We ran r2SCAN on CSi5 [C222] (+1.5% biaxial strain in the (010) plane) and found that its mean atomic volume is 17 Å3/atom.